Simulation summary

- La$_{2}$Ni$_{2}$Ag(001) surface (Immm, #71), spin-unpolarized: r²SCAN+rVV10 work function φ 2.6 eV
- Ho$_{5}$Os$_{2}$Te$_{2}$(010) surface (Cmcm, #63): r2SCAN work function φ 4.6 eV
- TiTaRe2 (Fm-3m), (110) surface: r²SCAN+rVV10 work function φ 4.8 eV
- In$_{2}$Te(10$\bar{1}$0) surface (P$\bar{3}$m1, #164): r2SCAN work function φ 3.8 eV
- FeCo$_{5}$Ga$_{2}$(100) surface (I4/mmm, #139): r2SCAN work function φ 4.8 eV
- Fe$_{2}$Zn$_{3}$(001) surface (I4/mmm, #139): r2SCAN work function φ 4.3 eV
- Hf$_{4}$NiGa(332) surface (P4/mcc, #124): r2SCAN work function φ 4.1 eV
- LaTiBi$_{3}$(100) surface (Pbcm, #57): r²SCAN+rVV10 work function φ 4.2 eV
- BaNi$_{2}$Al$_{5}$(103) surface (Immm, #71), spin-unpolarized: r2SCAN work function φ 3.5 eV
- TiW$_{2}$Re(010) surface (Immm, #71): r2SCAN work function φ 4.7 eV
- ThMgPb(112) surface (I4/mmm, #139): r2SCAN work function φ 3.8 eV
- ThPd$_{2}$Si$_{2}$(102) surface (I4/mmm, #139): r2SCAN work function φ 3.7 eV
- A15 W$_{3}$Si(110) surface: r2SCAN work function φ 4.6 eV
- ZrHg(110) surface (P4/mmm, #123): r²SCAN+rVV10 work function φ 4.0 eV
- CaPtCd$_{2}$(130) surface (Cmcm, #63): r2SCAN work function φ 3.6 eV
- TaPd5 (C2/m), (001) surface: r2SCAN work function φ 4.5 eV
- η2-CuAl(51$\bar{1}$) surface: r²SCAN+rVV10 work function φ 4.7 eV
- YRh$_{3}$In$_{2}$(11$\bar{2}$0) surface (P$\bar{3}$m1, #164): r2SCAN work function φ 4.1 eV
- Zr$_{8}$In$_{4}$CN$_{3}$(10$\bar{1}$0) surface (P$\bar{3}$m1, #164): r2SCAN work function φ 3.7 eV
- Ta3V7Si6 (P-62m), (10-10) surface: r2SCAN work function φ 4.8 eV
- Sr$_{3}$Nb$_{2}$O$_{7}$(001) surface (I4/mmm, #139): r2SCAN work function φ 1.9 eV
- CaNi3Al2 (P6/mmm), (20-21) surface, no spin: r²SCAN+rVV10 work function φ 3.9 eV
- TiNiSi-type MnNiGe(112) surface: r2SCAN work function φ 4.6 eV
- EuGe2-type SrGe$_{2}$(11$\bar{2}$2) surface: r²SCAN+rVV10 work function φ 3.2 eV